Calculated properties

With WC, we obtain for the (100) surface of Au2 Ba1 Bi1 Sb1 (No. 129) (9.9 Å thick layer) (remark: doubtful: it includes the strain energy of another functional's geometry) a surface energy of 0.6 J/m².
With r²SCAN, we obtain for the (110) surface of Pt4AgZn5 (P4/mmm) (8.0 Å film) a surface energy of 1.6 J/m².
With GGA-PBEsol, we obtain for the (11-20) surface of Hf3TiAs4 (P3m1) (9.3 Å film) a surface energy of 1.7 J/m².
Calculations on the (100) surface of As2 Ba1 Fe1 Rh1 (No. 119) (4.0 Å thick layer) with r²SCAN yield a surface energy of 0.8 J/m².
Calculations on the (100) surface of BaCaTe4 (P4/nbm) (3.4 Å film) with r²SCAN yield a surface energy of 0.5 J/m².
With r2SCAN+SOC, we obtain for the (11-20) surface of As1 In1 Se1 Zn1 (No. 160) (16.7 Å thick layer) (remark: doubtful: it includes the strain energy of another functional's geometry) a surface energy of 0.5 J/m².
Calculations on the (100) surface of Pt3 V1 (No. 11) (9.4 Å thick layer) with MEAM (force field) yield a surface energy of 2.3 J/m².
Calculations on the (001) surface of Al1 Ca2 Ga1 Ir2 (No. 15) (6.2 Å thick layer) with SG4 (remark: doubtful: it includes the strain energy of another functional's geometry) yield a surface energy of 1.3 J/m².
Calculations on the (010) surface of tellurium(IV) oxide (TeO2) (No. 46) (13.1 Å thick layer) with LAK (remark: doubtful: it includes the strain energy of another functional's geometry) yield a surface energy of 0.4 J/m².
With GGA-PBEsol, we obtain for the (010) surface of Cd1 Hg1 Se3 Zn1 (No. 8) (8.4 Å thick layer) a surface energy of 0.3 J/m².
With GGA-PBEsol, we obtain for the (110) surface of Al5 Co4 Pd1 (No. 123) (7.9 Å thick layer) a surface energy of 2.3 J/m².
Calculations on the (100) surface of Ga1 La2 Ni2 (No. 127) (3.6 Å thick layer) with r2SCAN+rVV10 yield a surface energy of 1.2 J/m².
With HSEsol, we obtain for the (010) surface of La5 Ni1 Te2 (No. 55) (18.8 Å thick layer) (remark: doubtful: it includes the strain energy of another functional's geometry) a surface energy of 0.8 J/m².
Calculations on the (001) surface of Hf2 Sn1 (No. 139) (19.2 Å thick layer) with r2SCAN+rVV10 (remark: doubtful: it includes the strain energy of another functional's geometry) yield a surface energy of 3.0 J/m².
Calculations on the (100) surface of Br4 Cs2 Mg1 (No. 139) (13.4 Å thick layer) with r²SCAN yield a surface energy of 0.2 J/m².
With HSE, we obtain for the (10-10) surface of Lu1 Rh1 Sn1 (No. 189) (13.0 Å thick layer) (remark: doubtful: it includes the strain energy of another functional's geometry) a surface energy of 1.5 J/m².
With HSE, we obtain for the (110) surface of Fe2 Mn1 Ni3 (No. 38) (6.1 Å thick layer) (remark: doubtful: it includes the strain energy of another functional's geometry) a surface energy of 1.9 J/m².
Calculations on the (010) surface of Ge1 Rh1 Sc1 (No. 62) (6.2 Å thick layer) with PET-OMat-S (machine-learned potential) yield a surface energy of 1.6 J/m².
Calculations on the (010) surface of Cd1 Se3 Zn2 (No. 9) (12.3 Å thick layer) with MACE-MPA-0+D3(BJ) (machine-learned potential) yield a surface energy of 0.5 J/m².
Calculations on the (100) surface of RuNiGeSi (P21) (13.9 Å film) with GGA-PBEsol yield a surface energy of 2.3 J/m².
With r²SCAN, we obtain for the (100) surface of La1 Pd1 Rh1 Si2 (No. 119) (4.1 Å thick layer) a surface energy of 1.5 J/m².
With MACE-MPA-0 (machine-learned potential), we obtain for the (0001) surface of Co2 Ni1 V1 (No. 166) (17.9 Å thick layer) a surface energy of 2.6 J/m².
With r2SCAN+SOC, we obtain for the (100) surface of CaPdCuGa2 (I-4m2) (8.5 Å film) a surface energy of 1.1 J/m².
Calculations on the (11-20) surface of lithium borocarbide (LiBC) (No. 194) (5.5 Å thick layer) with r²SCAN yield a surface energy of 2.8 J/m².